Calculated properties

Task: estimate the r2SCANh result for C2H6Cl5SeTa (space group Cmc21) (+2% biaxial strain in the (001) plane).
Answer: computed bandgap 3.3 eV